Calculated properties

* (NH₄)₂VOF₄(100) slab [Pna2₁, No. 33], outermost layer a half layer of H, subsurface NH₂ (out of NH₂V), O, 2 F (out of HF₂), H (out of HF₂), V (out of NH₂V), H, H, a half layer of H and H: r2SCAN+U+rVV10 displacement of surface hydrogen atoms away from the middle of the slab -0.19 angstrom
* ScSnO₂(011̄2) slab [R3̄m, No. 166], outermost layer O, subsurface ScSn: DFT-r2SCAN displacement of surface oxygen atoms away from the middle of the slab -0.15 angstrom
* SnGe₃Te₄(112̄0) slab [R3m, No. 160], outermost layer a half layer of Ge₂Te₂, subsurface SnGeTe₂: r2SCAN+rVV10 displacement of surface tellurium atoms away from the middle of the slab 0.01 angstrom, displacement of surface germanium atoms away from the middle of the slab -0.40 angstrom
* Y₂CrO₆(001) slab [C2/c, No. 15], outermost layer YO, subsurface O: DFT-r2SCAN displacement of surface oxygen atoms away from the middle of the slab 0.15 angstrom, displacement of surface yttrium atoms away from the middle of the slab -0.32 angstrom
* Ba₃ScBi₃(001) slab [P2₁/c, No. 14], outermost layer Ba, subsurface Bi: r2SCAN+rVV10 displacement of surface barium atoms away from the middle of the slab -0.12 angstrom
* BaPt₂S₃(101) slab [P4₁2₁2, No. 92], outermost layer a half layer of Pt, subsurface Ba: DFT-r2SCAN displacement of surface platinum atoms away from the middle of the slab -0.23 angstrom
* Pr₆RuBr₁₀(001) slab [P1̄, No. 2], outermost layer Br, subsurface Br, Br and Pr: r2SCAN+rVV10 displacement of surface bromine atoms away from the middle of the slab 0.04 angstrom
* cubic BaCl2 [Fm-3m], (111) surface, ending in Cl over Ba: r2SCAN+rVV10 displacement of surface chlorine atoms away from the middle of the slab 0.03 angstrom
* TaNb₂B₄(011) slab [Immm, No. 71], outermost layer a half layer of Ta, subsurface Nb: DFT-r2SCAN displacement of surface tantalum atoms away from the middle of the slab -0.21 angstrom
* Ca₃Fe₄V₆O₂₄(010) slab [P1̄, No. 2], outermost layer O, subsurface FeO₂: r2SCAN+U displacement of surface oxygen atoms away from the middle of the slab 0.01 angstrom
* SrZnBi₂(103) slab [I4/mmm, No. 139], outermost layer a half layer of Bi, subsurface Sr: r2SCAN+rVV10 displacement of surface bismuth atoms away from the middle of the slab 0.08 angstrom
* Cs2WO4 [Pnma], (001) surface, ending in Cs over 2 O: DFT-r2SCAN displacement of surface cesium atoms away from the middle of the slab -0.11 angstrom
* HgF2 [Fm-3m], (111) surface, ending in F over Hg: DFT-r2SCAN displacement of surface fluorine atoms away from the middle of the slab 0.18 angstrom
* L21 Rh₂MnGe(111) slab, outermost layer a half layer of Mn, subsurface Rh: DFT-r2SCAN displacement of surface manganese atoms away from the middle of the slab -0.07 angstrom
* SrMgSi2P4 [I-4], (100) surface, ending in P over P and SrMgSi2: DFT-r2SCAN displacement of surface phosphorus atoms away from the middle of the slab 0.16 angstrom
* Cu₂Mn₃O₈(311̄) slab [C2/m, No. 12], outermost layer O, subsurface MnO₂: r2SCAN+U displacement of surface oxygen atoms away from the middle of the slab -0.06 angstrom
* InSiSe₃(101̄2) slab [P3̄1m, No. 162], outermost layer Se, subsurface Se, InSi, Se and Se: r2SCAN+rVV10 displacement of surface selenium atoms away from the middle of the slab -0.05 angstrom
* HgSnSe(110) slab [Cmme, No. 67], outermost layer a half layer of SnSe, subsurface Hg: r2SCAN+rVV10 displacement of surface tin atoms away from the middle of the slab -0.18 angstrom, displacement of surface selenium atoms away from the middle of the slab -0.08 angstrom
* silver(I) selenate(010) slab [Fddd, No. 70], outermost layer 2 O, subsurface Ag: DFT-r2SCAN displacement of surface oxygen atoms away from the middle of the slab -0.01 angstrom
* K₂Mg(CO₃)₂·4H₂O(100) slab [P2₁/c, No. 14], outermost layer H, subsurface O: r2SCAN+rVV10 displacement of surface hydrogen atoms away from the middle of the slab -0.02 angstrom
* BaMg2Pt [Cmcm], (010) surface, ending in Ba over 2 Mg: DFT-r2SCAN displacement of surface barium atoms away from the middle of the slab -0.10 angstrom
* PuPt(010) slab [Cmcm, No. 63], outermost layer Pu, subsurface Pt: DFT-r2SCAN displacement of surface plutonium atoms away from the middle of the slab -0.01 angstrom
* ullmannite-type BiIrSe(100) slab, outermost layer BiSe, subsurface Ir: DFT-r2SCAN displacement of surface selenium atoms away from the middle of the slab -0.10 angstrom, displacement of surface bismuth atoms away from the middle of the slab 0.04 angstrom
* CdI2-type vanadium(II) iodide(101̄3) slab, outermost layer I, subsurface I, V and I: r2SCAN+U+rVV10 displacement of surface iodine atoms away from the middle of the slab -0.25 angstrom